{"formula": "clean GaN(101̄0) surface", "case": "surface Ga atom (bonded to H and 3 N; 0.1 Å above the adsorbate-free surface's top heavy atom) beside reacted GeH4 (split into GeH3 (on N) and H (on Ga)), adsorbed at an areal density of 1.01/nm²", "xc": "PBEsol ΔSCF on r2SCAN+rVV10 geometries", "remark": "its lab check passed, but had no case like this; its calibration, in a metal, may not carry over; other products may be lower", "core-level Ga 2p3/2 binding energy (from the vacuum level of the adsorbate-free surface, calibrated to one measured line) [eV]": 1121.84}
{"formula": "amorphous phase of In-Ga-Zn-O with 1:4:1 cation stoichiometry", "case": "Ga atom (bonded to 5 O; 2.83 Å from the defect) at interstitial H (charge +1; as a hydroxyl; nearest metals Ga at 2.5 Å, Ga at 2.5 Å, Ga at 2.8 Å, Ga at 2.8 Å and In at 3.0 Å)", "xc": "HSE06 on r2SCAN geometries", "remark": "such values missed their lab check; a learned potential made the glass", "quadrupole coupling C_Q of ⁷¹Ga [MHz]": 16.4}